Formula  Space group  Functional  Volume [Å³/atom]
SnAu5Mg6  Immm  r2SCAN  18